DFT results

With HSE06-D3(BJ)//r²SCAN+rVV10 with a ωB97M-V cluster correction, we obtain for the reaction Al-O-H* + Sn(NMe2)4 → Al-O-Sn(NMe2)3* + HNMe2 (next cycle's ligand exchange; following O-H* + AlMe3 → O-AlMe2* + CH4 and then O-AlMe2* + H2O → O-AlMe(OH)* + CH4 and then O-AlMe(OH)* + H2O → O-Al(OH)2* + CH4; the grafted Al is bonded to one O and one OH of the surface) on (101) face of α-cristobalite (SiO2) bearing 4.9 single silanols (≡Si–OH) per square nanometre (1.63 nm² cell) (remark: r2SCAN+rVV10 missed its lab check on barriers; a barrierless path may exist; a lower path may exist; the starting surface has a lower form) an intrinsic activation energy (adsorbed state to transition state) of 0.37 eV, a transition state energy E_TS referenced to the non-interacting reactants of -1.29 eV, a reverse barrier from the adsorbed products of 0.70 eV and an overall kinetic barrier (largest E_later − E_earlier over all pairs of states, counting desorption) of 0.73 eV. Calculations on the etch step (*Ge)3GeBr + NH3(g) → (*Ge)3Ge(NH2) + HBr(g) (NH3 replacing Br) on Ge(111) with every top Ge atom bearing a single Br (1.25 nm² cell) with RPBE//r²SCAN+rVV10 (remark: r2SCAN+rVV10 missed its lab check on barriers; a higher saddle may lie on the way; other bonds change too) yield a barrier height measured from the adsorbed state of 1.60 eV, an apparent activation barrier relative to the separated reactants of 1.64 eV, a reverse barrier from the adsorbed products of 0.98 eV and an overall barrier height with desorption, max(E_j − E_i) for state j after state i of 1.64 eV.